Computed values

Calculations on ZrNbC (#164) (at 2.5 GPa) with DFT-LDA yield a calculated energy band gap of 0.00 eV.
With HSE06 hybrid DFT, we obtain for InB₂NSb₂ (#8) a calculated energy band gap of 0.00 eV.